DFT results

* VMnCo4Ge2 (R-3m): r2SCAN meta-GGA enthalpy of formation -0.27 eV/atom
* LiAlSiTe₄ (Pm): r2SCAN meta-GGA enthalpy of formation -0.45 eV/atom
* RbCrVO3F3 (P3): r2SCAN+U enthalpy of formation -2.71 eV/atom
* Be₅Se₄S (P3m1): r2SCAN+rVV10 enthalpy of formation -0.99 eV/atom
* HfZrCl₈ (Cc): r2SCAN+rVV10 enthalpy of formation -2.12 eV/atom
* Li3AlP2 (Cmce): r2SCAN meta-GGA enthalpy of formation -0.86 eV/atom
* AgBi3O6 (P21/c): r2SCAN meta-GGA enthalpy of formation -0.98 eV/atom
* Ca₂PbS₃ (Cmcm): r2SCAN+rVV10 enthalpy of formation -1.86 eV/atom
* CdSnP₁₄ (Pnma): r2SCAN meta-GGA enthalpy of formation -0.08 eV/atom
* W-phase YMgZn₂: r2SCAN meta-GGA enthalpy of formation -0.37 eV/atom
* Pt2Sn3Sb (Pn-3m): r2SCAN meta-GGA enthalpy of formation -0.36 eV/atom
* Zn2SiS2 (Pmn21): r2SCAN meta-GGA enthalpy of formation -0.76 eV/atom